isolated slab with 8 metal-atom layers built from bulk ferroelectric Pca21 Hf0.5Zr0.5O2 in the (011) orientation, c-axis polarization, Hf and Zr occupying alternate planes, 1×2 lateral cell, adsorbed OH⁻ on the positive face and H⁺ on the negative face, each at a coverage of 3 per 75 Å² by r2SCAN+rVV10 (remark: not checked against measurements; it may have no barrier to the lower form; only metastable) -> interlayer separation Δz between cation planes 7 and 8 (plane 1 at the positive polar surface) 1.675 Å
isolated slab with 8 metal-atom layers built from bulk ferroelectric Pca21 HfO2 in the (011) orientation, [001] polar axis, oxygen replaced with nitrogen on the positive face and with fluorine on the negative, 1 per face per 37 Å² cell by r2SCAN+rVV10 (remark: not checked against measurements) -> interlayer separation Δz between cation planes 7 and 8 (plane 1 at the positive polar surface) 1.604 Å